Ca3MoO6 [R-3], electrons | r2SCAN with spin–orbit coupling | 600 K Seebeck coefficient when doped to 1e+18 carriers per cubic centimeter -759 uV/K | 600 K Seebeck coefficient when doped to 1e+19 carriers per cubic centimeter -560 uV/K | 600 K Seebeck coefficient when doped to 1e+20 carriers per cubic centimeter -362 uV/K | 600 K Seebeck coefficient when doped to 1e+21 carriers per cubic centimeter -168 uV/K
monoclinic Ca4Nb2O9 [P21/c, No. 14], hole carriers | r2SCAN with spin–orbit coupling (remark: The holes are so heavy that they may hop rather than move in bands, which the calculation assumes) | 600 K Seebeck coefficient when doped to 1e+18 carriers per cubic centimeter 812 uV/K | 600 K Seebeck coefficient when doped to 1e+19 carriers per cubic centimeter 614 uV/K | 600 K Seebeck coefficient when doped to 1e+20 carriers per cubic centimeter 416 uV/K | 600 K Seebeck coefficient when doped to 1e+21 carriers per cubic centimeter 219 uV/K
monoclinic Ba2MgO3 [C2/c, No. 15], hole carriers | r2SCAN with spin–orbit coupling | 600 K Seebeck coefficient when doped to 1e+18 carriers per cubic centimeter 797 uV/K | 600 K Seebeck coefficient when doped to 1e+19 carriers per cubic centimeter 599 uV/K | 600 K Seebeck coefficient when doped to 1e+20 carriers per cubic centimeter 401 uV/K | 600 K Seebeck coefficient when doped to 1e+21 carriers per cubic centimeter 209 uV/K
γ-orthorhombic elemental boron, hole carriers | r2SCAN with spin–orbit coupling | 600 K Seebeck coefficient when doped to 1e+18 carriers per cubic centimeter 665 uV/K | 600 K Seebeck coefficient when doped to 1e+19 carriers per cubic centimeter 468 uV/K | 600 K Seebeck coefficient when doped to 1e+20 carriers per cubic centimeter 275 uV/K | 600 K Seebeck coefficient when doped to 1e+21 carriers per cubic centimeter 123 uV/K
triclinic NaSn(C2O4)F·H2O [P-1, No. 2], hole carriers | HSE06 with spin–orbit coupling | 600 K Seebeck coefficient when doped to 1e+18 carriers per cubic centimeter 690 uV/K | 600 K Seebeck coefficient when doped to 1e+19 carriers per cubic centimeter 492 uV/K | 600 K Seebeck coefficient when doped to 1e+20 carriers per cubic centimeter 294 uV/K | 600 K Seebeck coefficient when doped to 1e+21 carriers per cubic centimeter 105 uV/K
ZrSnO4 [I41/a], holes | HSE06 with spin–orbit coupling | 600 K Seebeck coefficient when doped to 1e+18 carriers per cubic centimeter 850 uV/K | 600 K Seebeck coefficient when doped to 1e+20 carriers per cubic centimeter 455 uV/K | 600 K Seebeck coefficient when doped to 1e+21 carriers per cubic centimeter 268 uV/K
HfGeO4 [I41/a], holes | HSE06 with spin–orbit coupling | 600 K Seebeck coefficient when doped to 1e+18 carriers per cubic centimeter 834 uV/K | 600 K Seebeck coefficient when doped to 1e+19 carriers per cubic centimeter 636 uV/K | 600 K Seebeck coefficient when doped to 1e+20 carriers per cubic centimeter 438 uV/K | 600 K Seebeck coefficient when doped to 1e+21 carriers per cubic centimeter 243 uV/K
Ca2AlNbO6 [P21/c], electrons | r2SCAN with spin–orbit coupling | 600 K Seebeck coefficient when doped to 1e+18 carriers per cubic centimeter -763 uV/K | 600 K Seebeck coefficient when doped to 1e+19 carriers per cubic centimeter -565 uV/K | 600 K Seebeck coefficient when doped to 1e+20 carriers per cubic centimeter -370 uV/K | 600 K Seebeck coefficient when doped to 1e+21 carriers per cubic centimeter -193 uV/K
rhombohedral Rb2Sr(SeO4)2 [R-3m, No. 166], hole carriers | r2SCAN with spin–orbit coupling (remark: The holes are so heavy that they may hop rather than move in bands, which the calculation assumes) | 600 K Seebeck coefficient when doped to 1e+18 carriers per cubic centimeter 867 uV/K | 600 K Seebeck coefficient when doped to 1e+19 carriers per cubic centimeter 669 uV/K | 600 K Seebeck coefficient when doped to 1e+20 carriers per cubic centimeter 471 uV/K | 600 K Seebeck coefficient when doped to 1e+21 carriers per cubic centimeter 274 uV/K
cubic TiBe [Pm-3m, No. 221], conduction electrons | HSE06 with spin–orbit coupling | 600 K Seebeck coefficient when doped to 1e+18 carriers per cubic centimeter 38 uV/K | 600 K Seebeck coefficient when doped to 1e+19 carriers per cubic centimeter 38 uV/K | 600 K Seebeck coefficient when doped to 1e+20 carriers per cubic centimeter 37 uV/K | 600 K Seebeck coefficient when doped to 1e+21 carriers per cubic centimeter 16 uV/K
monoclinic Sr2ZnTeO6 [C2/m, No. 12], conduction electrons | HSE06 with spin–orbit coupling | 600 K Seebeck coefficient when doped to 1e+18 carriers per cubic centimeter -447 uV/K | 600 K Seebeck coefficient when doped to 1e+19 carriers per cubic centimeter -253 uV/K | 600 K Seebeck coefficient when doped to 1e+20 carriers per cubic centimeter -93 uV/K
monoclinic C4H8BNaO4 [C2/c, No. 15], conduction electrons | r2SCAN with spin–orbit coupling | 600 K Seebeck coefficient when doped to 1e+18 carriers per cubic centimeter -654 uV/K | 600 K Seebeck coefficient when doped to 1e+19 carriers per cubic centimeter -456 uV/K | 600 K Seebeck coefficient when doped to 1e+20 carriers per cubic centimeter -261 uV/K | 600 K Seebeck coefficient when doped to 1e+21 carriers per cubic centimeter -87 uV/K
triclinic AlVO4 (aluminum orthovanadate) [P-1, No. 2], hole carriers | r2SCAN with spin–orbit coupling (remark: The holes are so heavy that they may hop rather than move in bands, which the calculation assumes) | 600 K Seebeck coefficient when doped to 1e+18 carriers per cubic centimeter 753 uV/K | 600 K Seebeck coefficient when doped to 1e+19 carriers per cubic centimeter 555 uV/K | 600 K Seebeck coefficient when doped to 1e+20 carriers per cubic centimeter 356 uV/K | 600 K Seebeck coefficient when doped to 1e+21 carriers per cubic centimeter 158 uV/K
trigonal BiPdSbO6 [P-31c, No. 163], conduction electrons | HSE06 with spin–orbit coupling | 600 K Seebeck coefficient when doped to 1e+18 carriers per cubic centimeter -746 uV/K | 600 K Seebeck coefficient when doped to 1e+19 carriers per cubic centimeter -547 uV/K | 600 K Seebeck coefficient when doped to 1e+20 carriers per cubic centimeter -349 uV/K | 600 K Seebeck coefficient when doped to 1e+21 carriers per cubic centimeter -147 uV/K
orthorhombic NaLiSe [Pnma, No. 62], hole carriers | HSE06 with spin–orbit coupling | 600 K Seebeck coefficient when doped to 1e+18 carriers per cubic centimeter 658 uV/K | 600 K Seebeck coefficient when doped to 1e+19 carriers per cubic centimeter 460 uV/K | 600 K Seebeck coefficient when doped to 1e+20 carriers per cubic centimeter 270 uV/K | 600 K Seebeck coefficient when doped to 1e+21 carriers per cubic centimeter 110 uV/K
CaBe2As2 [P-3m1], holes | r2SCAN with spin–orbit coupling (remark: The undoped crystal's own electrons and holes change the coefficient by 10 μV/K or more up to 10¹⁸ per cm³ at 900 K, and the second set's often at heavier doping and lower temperature too. Those values hang on the gap, and on giving electrons and holes the same relaxation time. r2SCAN usually makes a gap too narrow. HSE06 gives these bands a gap of 1.14 eV) | 600 K Seebeck coefficient when doped to 1e+18 carriers per cubic centimeter 460 uV/K | 600 K Seebeck coefficient when doped to 1e+19 carriers per cubic centimeter 273 uV/K | 600 K Seebeck coefficient when doped to 1e+20 carriers per cubic centimeter 132 uV/K